Computed values

Task: estimate the HSE06+D3(BJ) result for triclinic C₄H₅NO₄Se [P1̄] (uniaxial strain ε = +0.8% along [010]).
Answer: computed direct band gap 4.780 eV

Task: estimate the RS-DDH result for LiO2Cl [P42/ncm].
Answer: computed direct band gap 6.123 eV

Task: estimate the HSE06@PBE result for trigonal AlBaGeH [P3m1] (uniaxial strain ε = +1% along [0001]).
Answer: computed direct band gap 1.639 eV

Task: estimate the HSE06 result for CuGaSiTe4 [I-4].
Answer: computed direct band gap 2.152 eV, shear modulus (VRH average) 20.71 GPa, E_VRH 51.09 GPa, single-crystal elastic constant C11 50.66 GPa, single-crystal elastic constant C12 14.52 GPa and single-crystal elastic constant C13 27.08 GPa